First-principles data

crystal & case & theory & remark & result \\
\hline
interstitial Si near the interface of HfO2/SiO2 on Si(001) & 2.5 Å into the amorphous HfO2 from interface 2, the first interface of SiO2 with HfO2, bonded to 1 Hf + 3 O at charge +2, bonded to 1 Hf + 3 O at charge 0 & HISS & one site in one model; a metastable level in HSE06; not converged with the cell's size; the same calculation in HSE06 missed its lab check & transition level above valence band of Si (+1/0) 1.24 eV \\
alpha-quartz germanium oxide & aluminum–silicon complex (Al$_{Ge}$–Si$_{Ge}$), charge +1, spin 1, about C1 symmetry, nucleus: O with 1 Al at 1.68 Å and 1 Ge at 1.73 Å, 2.95 Å from the atom with the most spin & r²SCAN on HSE06 geometries & - & quadrupole coupling eQVzz/h of ¹⁷O -4.62 MHz; net spin on the atom (in its Voronoi cell) 0.158 electrons \\